Computed values

| compound | space group | system | functional | remark | result |
|---|---|---|---|---|---|
| barium thallium vanadium oxide (Ba$_{2}$TlVO$_{6}$) | I4/m | in the Ba$_{2}$TlNbO$_{6}$ lattice | DFT (r2SCAN) | doubtful | calculated lowest direct bandgap 1.203 eV |
| intermetallic Mn$_{3}$Co$_{4}$Zn | R$\bar{3}$m | - | r²SCAN+rVV10 | - | magnetic moment 1.8 μB per atom |
| CoNi$_{3}$F$_{4}$Br$_{4}$ | Cm | - | r²SCAN+rVV10 | not the ground state | average distance between Co and its 3 nearest neighbours 2.072 angstrom; average distance between Ni and its 3 nearest neighbours 2.061 angstrom |
| lithium gallium scandium oxide (Li$_{2}$GaScO$_{4}$) | P2/m | - | DFT (PBEsol) | - | V/N 9 Å3/atom |
| Al4P2AsSb | R3m | +1.5% biaxial strain in the (0001) plane | DFT (LDA) | - | strain energy per atom 4.925 meV atom⁻¹; average in-plane normal stress (+ tensile, − compressive) 2.307 GPa |
| intermetallic ScYAuAg | F$\bar{4}$3m | - | DFT (r2SCAN) | - | C44 23.36 GPa; Poisson's ratio from the Hill-averaged bulk and shear moduli 0.384; longitudinal sound speed in the polycrystalline material 3.824 km s⁻¹; aggregate shear-wave velocity V$_{S}$ 1.661 km s⁻¹; θ$_{D}$ from elastic constants 200.8 K |
| MgZn3Se3Te | P3m1 | - | DFT (r2SCAN) | - | formation enthalpy -0.9 eV per atom |
| zinc aluminum tin antimonide (ZnAl$_{2}$SnSb$_{4}$) | I$\bar{4}$2m | - | hybrid DFT (HSE06) | - | calculated band-gap energy 1.0 eV |